* Zn₃Ca₂Ba₂HgO₈ (P4/mmm), uniaxial strain ∥ [100]: +0.8%: DFT (r2SCAN) density of states within about 0.4 eV of the Fermi energy 0.120 states/eV per atom